With r²SCAN, we obtain for Si_In at the In core of the 30° Shockley partial dislocation in cubic indium phosphide (InP) (space group F-43m) (Burgers vector 1/6⟨112⟩, line along ⟨110⟩, glide plane (111), core structure: glide set, with its core atoms paired along the line, one defect per 16.7 Å of line) a d$_{NN}$(Si), bulk, q = +1 of 2.31 Å and a Lowdin charge of Si, bulk defect in charge state +1 of 0.48 e.
With r²SCAN, we obtain for Si substituting for Ga at a c-type threading screw dislocation (TSD) in hexagonal gallium nitride (GaN) (space group P6$_{3}$mc) (b = [0001], u = [0001], lowest-energy core of those found, linear defect density 1/(10.4 Å)) a Si nearest-neighbour distance at the dislocation core (q = +1) of 1.74 Å, a Löwdin Q(Si), core site, charge state +1 of 1.46 e, a distance of the lowest-energy site from the dislocation core centre, charge state +1 of 4.0 Å and a percentage excess in Voronoi volume, in the pristine core, at its preferred site in charge state +1 of -3.5 %.
With r²SCAN, we obtain for Si dopant on the Ge lattice site at the Shockley partial with 30° between its line and Burgers vector in cubic germanium (Ge) (space group Fd-3m) (Burgers vector 1/6⟨112⟩, line along ⟨110⟩, glide plane (111), core structure: glide set, with its core atoms paired along the line, one defect per 16.1 Å of line) a Si nearest-neighbour distance at the dislocation core (q = 0) of 2.37 Å, a Löwdin Q(Si), core site, charge state 0 of 0.14 e, a distance of the lowest-energy site from the dislocation core centre, charge state 0 of 4.3 Å and a percentage excess in Voronoi volume, in the pristine core, at its preferred site in charge state 0 of -4.8 %.
Calculations on Si_Ru at the prismatic ⟨a⟩ edge dislocation in hexagonal ruthenium (Ru) (space group P6$_{3}$/mmc) (1/3⟨11-20⟩(1-100) slip system, line direction ξ = [0001], 1 defect per 8.5 Å of line length) with PBEsol yield a Si nearest-neighbour distance at the dislocation core of 2.34 Å, a Löwdin charge on Si at the dislocation core of -0.22 e, a distance from the dislocation core center to the most stable site of 0.7 Å and a ΔV/V (Voronoi) of its most favorable site in the clean core of 3.6 %.
Calculations on Si on Al's site at the threading mixed (a+c) dislocation in AlN (space group P63mc) (Burgers vector 1/3⟨11-23⟩, line along [0001], glide plane (1-100), lowest core structure found, one defect per 10.0 Å of line) with r²SCAN yield a Si nearest-neighbour distance at the dislocation core (q = +1) of 1.72 Å, a Löwdin Q(Si), core site, charge state +1 of 1.46 e, a distance of the lowest-energy site from the dislocation core centre, charge state +1 of 2.6 Å and a percentage excess in Voronoi volume, in the pristine core, at its preferred site in charge state +1 of 1.9 %.
Calculations on Si solute substituting for Mo at the screw dislocation with Burgers vector 1/2⟨111⟩ in cubic molybdenum (Mo) (space group Im-3m) (b = 1/2⟨111⟩, line direction ⟨111⟩, defect spacing of 8.1 Å along the line) with PBEsol yield a Si nearest-neighbour distance in bulk of 2.71 Å and a Löwdin atomic charge on Si (bulk) of -0.34 e.